## gaseous Cl5Sb in the saturated vapor over solid Sb2Cl10 (SMILES [Cl][Sb-]1([Cl])([Cl])([Cl])[Cl+][Sb-]([Cl])([Cl])([Cl])([Cl])[Cl+]1), molecular crystal, SG P21/c, 4 f.u./primitive cell
r²SCAN-D4//rev-vdW-DF2 results
remark: the same calculation in rev-vdW-DF2 missed its lab check on differences between like compounds; melting and decomposition are ignored
mole fraction at the temperature giving a vapor pressure of 1 Torr: 1

## gaseous InC4H13N2 in the saturated vapor over solid In2(C2H7N2)2(Me)4 (C2H7N2 has SMILES CN(C)[NH-]), P-1 molecular crystal, 1 f.u. per primitive unit cell, hypothetical packing using the Ga analogue as template
r²SCAN+rVV10//rev-vdW-DF2 results
remark: the same calculation in rev-vdW-DF2 missed its lab check on differences between like compounds; melting and decomposition are ignored; the real compound may be bridged, and far less volatile
mole fraction at the temperature giving a vapor pressure of 1 Torr: 3.2e-08

## gaseous Bi2I6 in the saturated vapor over solid BiI3, layered structure, space group R-3, 2 formula units per primitive cell
rev-vdW-DF2 results
remark: this method missed its lab check on differences between like compounds; melting and decomposition are ignored; this functional's sublimation energies depend on the pseudopotentials
mole fraction at the temperature giving a vapor pressure of 1 Torr: 1.1e-05

## gaseous Al2(NiPr2)2H4 in the saturated vapor over solid Al2(NiPr2)2H4, molecular crystal, space group C2/c, 2 formula units per primitive cell
r²SCAN+rVV10//rev-vdW-DF2 results
remark: the same calculation in rev-vdW-DF2 missed its lab check on differences between like compounds; melting and decomposition are ignored; a very soft mode may overstate the entropy and pressure
mole fraction at the temperature giving a vapor pressure of 1 Torr: 1

## gaseous Zn2(C5Me5)2 in the saturated vapor over solid Zn2(C5Me5)2, molecular crystal, space group P-1, 2 formula units per primitive cell
rev-vdW-DF2 results
remark: this method missed its lab check on differences between like compounds; melting and decomposition are ignored; this method overstates metal-organics' vapor pressures, on average over tenfold; a very soft mode may overstate the entropy and pressure; this functional's sublimation energies depend on the pseudopotentials
mole fraction at the temperature giving a vapor pressure of 1 Torr: 1

## gaseous AlC6H16NO in the saturated vapor over solid Al2(C2H6NO)2(Et)4 (C2H6NO has SMILES NCC[O-]), molecular crystal, SG P21/c, 2 f.u./primitive cell
rev-vdW-DF2 results
remark: this method missed its lab check on differences between like compounds; melting and decomposition are ignored; this method overstates metal-organics' vapor pressures, on average over tenfold; this functional's sublimation energies depend on the pseudopotentials
mole fraction at the temperature giving a vapor pressure of 1 Torr: 0.082

## gaseous ZrC8H24N4 in the saturated vapor over solid Zr2(NMe2)8, molecular solid in C2/c, primitive cell of 2 formula units, assumed to pack like the corresponding hafnium compound
PBE0-D4//rev-vdW-DF2 results
remark: the same calculation in rev-vdW-DF2 missed its lab check on differences between like compounds; melting and decomposition are ignored; this method overstates metal-organics' vapor pressures, on average over tenfold; a very soft mode may overstate the entropy and pressure
mole fraction at the temperature giving a vapor pressure of 1 Torr: 1

## gaseous Zn2Cl4 in the saturated vapor over solid ZnCl2, layered structure, space group P42/nmc, 2 formula units per primitive cell
PBE0-D4//rev-vdW-DF2 results
remark: the same calculation in rev-vdW-DF2 missed its lab check on differences between like compounds; melting and decomposition are ignored
mole fraction at the temperature giving a vapor pressure of 1 Torr: 0.0077

## gaseous YC12H42N3Si6 in the saturated vapor over solid Y2(C4H14NSi2)6 (C4H14NSi2 has SMILES C[SiH](C)[N-][SiH](C)C), molecular crystal, SG P-1, 2 f.u./primitive cell
r²SCAN-D4//rev-vdW-DF2 results
remark: the same calculation in rev-vdW-DF2 missed its lab check on differences between like compounds; melting and decomposition are ignored; this method overstates metal-organics' vapor pressures, on average over tenfold
mole fraction at the temperature giving a vapor pressure of 1 Torr: 1

## gaseous Ga2(NiPr2)2H4 in the saturated vapor over solid Ga2(NiPr2)2H4, molecular solid in C2/c, primitive cell of 2 formula units, assumed to pack like the corresponding aluminum compound
rev-vdW-DF2 results
remark: this method missed its lab check on differences between like compounds; melting and decomposition are ignored; this method overstates metal-organics' vapor pressures, on average over tenfold; a very soft mode may overstate the entropy and pressure; this functional's sublimation energies depend on the pseudopotentials
mole fraction at the temperature giving a vapor pressure of 1 Torr: 0.56

## gaseous HfC8H24N4 in the saturated vapor over solid Hf2(NMe2)8, molecular crystal, SG C2/c, 2 f.u./primitive cell
r²SCAN+rVV10//rev-vdW-DF2 results
remark: the same calculation in rev-vdW-DF2 missed its lab check on differences between like compounds; melting and decomposition are ignored; a very soft mode may overstate the entropy and pressure
mole fraction at the temperature giving a vapor pressure of 1 Torr: 1

## gaseous W2(O2CCF3)4 in the saturated vapor over solid W2(O2CCF3)4, molecules joined by long bonds, space group P-1, 1 formula unit per primitive cell, hypothetical packing copied from the Mo analogue
r²SCAN+rVV10//rev-vdW-DF2 results
remark: the same calculation in rev-vdW-DF2 missed its lab check on differences between like compounds; melting and decomposition are ignored; a very soft mode may overstate the entropy and pressure
mole fraction at the temperature giving a vapor pressure of 1 Torr: 1

## gaseous TaC13H31O5 in the saturated vapor over solid Ta2(OiPr)8(OMe)2, molecular crystal, space group P-1, Z = 1 in the primitive cell
r²SCAN-D4//rev-vdW-DF2 results
remark: the same calculation in rev-vdW-DF2 missed its lab check on differences between like compounds; melting and decomposition are ignored; this method overstates metal-organics' vapor pressures, on average over tenfold; a very soft mode may overstate the entropy and pressure
mole fraction at the temperature giving a vapor pressure of 1 Torr: 0.46

## gaseous Cu2(C10H21N2)2 in the saturated vapor over solid Cu2(C10H21N2)2 (C10H21N2 has SMILES CCC(C)N=C(C)[N-]C(C)CC), ordered model of a disordered molecular solid, C2/c symmetry, primitive-cell Z = 2
r²SCAN+rVV10//rev-vdW-DF2 results
remark: the same calculation in rev-vdW-DF2 missed its lab check on differences between like compounds; melting and decomposition are ignored; the crystal's structure is less sure, from a coarse mesh; a very soft mode may overstate the entropy and pressure
mole fraction at the temperature giving a vapor pressure of 1 Torr: 1

## gaseous Al2(C7H10F6NO2)2(Me)4 in the saturated vapor over solid Al2(C7H10F6NO2)2(Me)4 (C7H10F6NO2 has SMILES COCCNCC([O-])(C(F)(F)F)C(F)(F)F), molecular solid in P21/c, primitive cell of 2 formula units, assumed to pack like the corresponding indium compound
rev-vdW-DF2 results
remark: this method missed its lab check on differences between like compounds; melting and decomposition are ignored; this method overstates metal-organics' vapor pressures, on average over tenfold; this functional's sublimation energies depend on the pseudopotentials
mole fraction at the temperature giving a vapor pressure of 1 Torr: 3.2e-09

## gaseous Ga2Br6 in the saturated vapor over solid Ga2Br6, molecular crystal, SG P21/c, 2 f.u./primitive cell
PBE0-D4//rev-vdW-DF2 results
remark: the same calculation in rev-vdW-DF2 missed its lab check on differences between like compounds; melting and decomposition are ignored; a very soft mode may overstate the entropy and pressure
mole fraction at the temperature giving a vapor pressure of 1 Torr: 0.51

## gaseous GaC5H12N in the saturated vapor over solid Ga2(C5H10N)2H4 (C5H10N has SMILES C1CC[N-]CC1), molecular crystal, SG P21/c, 2 f.u./primitive cell
PBE0-D4//rev-vdW-DF2 results
remark: the same calculation in rev-vdW-DF2 missed its lab check on differences between like compounds; melting and decomposition are ignored; this method overstates metal-organics' vapor pressures, on average over tenfold
mole fraction at the temperature giving a vapor pressure of 1 Torr: 7.9e-08

## gaseous Cu2(iPr-amd)2 in the saturated vapor over solid Cu2(iPr-amd)2, molecular crystal, SG C2/c, 4 f.u./primitive cell
PBE0-D4//rev-vdW-DF2 results
remark: the same calculation in rev-vdW-DF2 missed its lab check on differences between like compounds; melting and decomposition are ignored; this method overstates metal-organics' vapor pressures, on average over tenfold; a very soft mode may overstate the entropy and pressure
mole fraction at the temperature giving a vapor pressure of 1 Torr: 1

## gaseous MnC5O5 in the saturated vapor over solid Mn2(CO)10, molecular crystal, SG C2/c, 2 f.u./primitive cell
rev-vdW-DF2 results
remark: this method missed its lab check on differences between like compounds; melting and decomposition are ignored; this method overstates metal-organics' vapor pressures, on average over tenfold; this functional's sublimation energies depend on the pseudopotentials
mole fraction at the temperature giving a vapor pressure of 1 Torr: 5.7e-09

## gaseous HfI4 in the saturated vapor over solid HfI4, structural motif: chains, space group: C2/c, formula units per primitive cell: 4
PBE0-D4//rev-vdW-DF2 results
remark: the same calculation in rev-vdW-DF2 missed its lab check on differences between like compounds; melting and decomposition are ignored; the crystal's vibrations may need more k-points
mole fraction at the temperature giving a vapor pressure of 1 Torr: 1

## gaseous Al2(NEt2)2H4 in the saturated vapor over solid Al2(NEt2)2H4, molecular crystal, SG P21/c, 2 f.u./primitive cell
r²SCAN-D4//rev-vdW-DF2 results
remark: the same calculation in rev-vdW-DF2 missed its lab check on differences between like compounds; melting and decomposition are ignored; this method overstates metal-organics' vapor pressures, on average over tenfold; a very soft mode may overstate the entropy and pressure
mole fraction at the temperature giving a vapor pressure of 1 Torr: 1

## gaseous BeCl2 in the saturated vapor over solid BeCl2, chain structure, space group Ibam, 2 formula units per primitive cell
r²SCAN+rVV10//rev-vdW-DF2 results
remark: the same calculation in rev-vdW-DF2 missed its lab check on differences between like compounds; melting and decomposition are ignored
mole fraction at the temperature giving a vapor pressure of 1 Torr: 0.69

## gaseous Mo2Cl10 in the saturated vapor over solid Mo2Cl10, molecular crystal, space group P-1, Z = 1 in the primitive cell
rev-vdW-DF2 results
remark: this method missed its lab check on differences between like compounds; melting and decomposition are ignored; the crystal has an imaginary mode; the crystal's vibrations may need more k-points; the crystal's electronic state is unsure; this functional's sublimation energies depend on the pseudopotentials
mole fraction at the temperature giving a vapor pressure of 1 Torr: 1.1e-05

## gaseous GaC5Cl2H11O2 in the saturated vapor over solid Ga2(mmp)2Cl4, molecular crystal, SG P21/c, 2 f.u./primitive cell
r²SCAN-D4//rev-vdW-DF2 results
remark: the same calculation in rev-vdW-DF2 missed its lab check on differences between like compounds; melting and decomposition are ignored; this method overstates metal-organics' vapor pressures, on average over tenfold
mole fraction at the temperature giving a vapor pressure of 1 Torr: 0.0013